DFT results

When Sr3La2O6 (space group I4/mmm) is calculated with SevenNet-0 (machine-learned potential) (remark: without LO-TO splitting), the highest zone-center phonon frequency is 522 cm-1.